{"formula": "bare (100) face of TiN vs. amorphous SiO2 with 4.1 OH per nm²", "case": "initial uptake of RuO4 after the inhibitor butyl(dimethylamino)dimethylsilane (100 Pa; a full layer wherever it stays), precursor gas at 10 Pa", "xc": "transition-state theory on rev-vdW-DF2//r2SCAN+rVV10 (no better than guessing on published processes)", "remark": "this method missed its lab check on sticking probabilities; first steps on ideal surfaces, not a film's selectivity; one patch of a glass that a learned potential made; the slab has a lower form; this approach missed its lab check on selectivity; uptake on SiO2 may be too high; uptake on TiN(100) may be too high", "log₁₀ of the uptake selectivity ratio, TiN(100) over SiO2, at 150 °C": 8.6, "log₁₀ of the uptake selectivity ratio, TiN(100) over SiO2, at 250 °C": 8.5}